When a (010) slab of Mg-Zr-Ni compound MgZrNi₂ (Amm2) (6.7 Å thin film) is calculated with DFT-r2SCAN, the E_vac − EF is 3.6 eV.
When a free-standing 2D crystal of hafnium zirconium titanium selenide (HfZrTi₂Se₈) (C2/m) (2L) is calculated with r2SCAN+D3(BJ), the ionization energy is 5.6 eV.
We ran DFT (LDA) on a (110) slab of strontium magnesium antimonide (Sr₂MgSb₂) (Cmc2₁) (9.2 Å thin film) (remark: doubtful: it includes the strain energy of another functional's geometry) and found that its E_surf is 0.8 J m⁻².
We ran GAM on a (112̄0)-oriented SrCoAsO₆ surface (P312) (7.3 Å thin film) and found that its largest local magnetic moment (spin contribution) is 1.219 μ_B.
We ran MACE-MPA-0 (machine-learned potential) on Pb₇S₂Se₂Te₃ (P1̄) and found that its ΔHf is -0.5 eV per atom.
When a (110) slab of Zr-Ni-In compound Zr₂Ni₂In (Cmmm) (3.8 Å thin film) is calculated with DFT-r2SCAN (remark: doubtful), the DOS within ~0.2 eV of EF is 1.283 states/eV per atom.
When magnesium cadmium mercury sulfide (MgCd₂Hg₂S₅) (I4̄m2) is calculated with DFT-r2SCAN, the harmonic mean of the directional hole effective masses is 0.326 mₑ.
When a (010) slab of barium strontium tin antimonide (Ba₂SrSn₂Sb₄) (C2/m) (5.3 Å thin film) is calculated with DFT (LDA), the ionization energy is 3.2 eV.
When rubidium chromium chloride (Rb₂CrCl₄) (I4/mmm) is calculated with TM, the magnetic moment per atom is 0.6 μB per atom.
When the point defect V_Au⁰ (5-fold site) in La-Ir-Au-Ga compound La₂IrAu₃Ga₄ (P4̄m2) (30-site supercell, all Δμ = 0 relative to the elemental phases) is calculated with BEEF-vdW (remark: doubtful: it includes the strain energy of another functional's geometry), the energy of formation is 1.1 eV.
We ran r2SCAN+D3(BJ) on a free-standing 2D crystal of TiMo₂S₃Se₃ (Cm) (thickness 1 layer) and found that its ΔHf is -0.9 eV per atom.
We ran HSE06+D3(BJ) on C substituting for P in Zr5P2S4 (R-3m) (1 in 6) and found that its DOS within ~0.4 eV of EF is 0.271 states/eV per atom.
When the point defect Cl_O (1-fold site) in BaYP₂O₈ (P3̄m1) (on 1 of 24 sublattice sites) is calculated with DFT-HSE06, the DOS within ~0.4 eV of EF is 0.501 states/eV per atom.
We ran DFT-r2SCAN on the point defect V_F⁰ (2-fold site) in cesium lead fluoride (CsPb₂F₅) (I4/mmm) (32-site supercell, all Δμ = 0 relative to the elemental phases) and found that its energy of formation is 5.3 eV.
When W substituting for Ti in δ′-Ti2N (I41/amd) (1 in 20) is calculated with DFT-r2SCAN, the ΔE_sub is 1.8 eV.
When zirconium oxide (Zr₃O) (R3̄c) is calculated with r2SCAN+rVV10 (remark: doubtful: it includes the strain energy of another functional's geometry), the ΔHf is -1.6 eV per atom.
We ran BEEF-vdW on Ge substituting for Al (10-fold site) in LaMn4Al8 (C2/m) (1 in 16) (remark: not the ground state; doubtful: it includes the strain energy of another functional's geometry) and found that its ΔE_sub is 0.1 eV.
We ran HSE06@PBE on a sheet of PbSnTe2 (Amm2) (3 layers) and found that its theoretical E_gap is 0.6 eV.
When the point defect Si_P (next to 1 La, 2 Sc and 3 Y) in lanthanum yttrium scandium phosphide (LaY₂ScP₄) (P2/m) (on 1 of 16 sublattice sites) is calculated with DFT-r2SCAN, the DOS within ~0.4 eV of EF is 0.211 states/eV per atom.
We ran TASK on a (110)-oriented HfNH surface (F4̄3m) (5.2 Å thin film) and found that its electron affinity (EA) is 2.2 eV.
We ran DFT-r2SCAN on the point defect Pd_Cu in Ti-Ir-Cu compound TiIr₂Cu (P4/mmm) (on 1 of 8 sublattice sites) and found that its DOS within ~0.4 eV of EF is 0.696 states/eV per atom.
When BaSrGe₂N₄ (I4̄) is calculated with AM05, the ΔHf is -0.7 eV per atom.
We ran HISS+SOC on a (001) slab of Ta-Nb compound TaNb₂ (I4/mmm) (4.9 Å thin film) and found that its E_vac − EF is 3.5 eV.
We ran r2SCAN+SOC on yttrium aluminum silicide (YAlSi₂) (P3̄m1) and found that its DOS within ~0.2 eV of EF is 0.271 states/eV per atom.
We ran DFT-r2SCAN on the point defect Cd_Ag in Mo-Pd-Ag compound MoPd₉Ag₂ (P4/mmm) (on 1 of 4 sublattice sites) and found that its DOS within ~0.4 eV of EF is 0.888 states/eV per atom.
When the point defect Ba_La (14-fold site) in La-Rh-Sn compound LaRhSn₂ (C2/m) (on 1 of 8 sublattice sites) is calculated with r2SCAN+SOC (remark: doubtful: it includes the strain energy of another functional's geometry), the ΔE_sub is 0.7 eV.
When La2Co2GeSi (P4mm) is calculated with DFT-PBEsol, the a-axis length is 4.059 Å and the cell parameter along the c axis is 7.083 Å.
When a free-standing 2D crystal of VP₂S₆ (R3) (2L) is calculated with r2SCAN+D3(BJ), the cleavage energy Ecl is 0.3 J m⁻².
When a (0001) slab of Sr-Hg-Pb compound Sr₄HgPb₂ (R3̄m) (9.2 Å thin film) is calculated with HSE06+BSE, the electron–hole binding energy of the lowest direct excitonic state is 0.176 eV and the excitation energy of the lowest-lying bright excitonic state is 0.597 eV.
When Zr substituting for Yb in YbPdPb (P-62m) (1 in 9) is calculated with OFR2 (remark: doubtful), the DOS within ~0.4 eV of EF is 0.469 states/eV per atom.
We ran WC on a (010)-oriented Ga₂AlAsSe₃ surface (Cm) (7.7 Å thin film) (remark: doubtful: the cells may differ in a second way, such as a distortion that only some of them made, so their differences needn't come from the stated change) and found that its theoretical direct band gap is 1.712 eV.
When nickel aluminum germanide (NiAlGe) (F4̄3m) is calculated with MS-B86bl, the DOS within ~0.4 eV of EF is 0.327 states/eV per atom.